Computed values

Crystal & Symmetry & System & Theory & Remark & Result & measured \\
\hline
Al$_{3}$BP$_{4}$ & Cm & (010) facet, 3.7 Å film & PBE+D3(BJ) & doubtful: it includes the strain energy of another functional's geometry & surface energy γ 0.86 J m⁻² & - \\
face-centered cubic silver & - & (001) facet, 12.2 Å film & GGA-PBEsol & - & E$_{vac}$ − E$_{F}$ 4.36 eV & work function 4.64 eV (fcc, single crystal, (001) face) \\
Ti2CoCuSb2 & R3m & - & GGA-PBEsol & - & volume per atom 17.1 Å³ per atom & - \\
Al$_{5}$P$_{4}$As & R3m & neutral P vacancy defect (Vac$_\text{P}$) (site 1 of 4), 30-atom cell & DFT-LDA & doubtful & total spin moment per cell 0.333 Bohr magnetons; maximum local spin moment 0.098 Bohr magnetons & - \\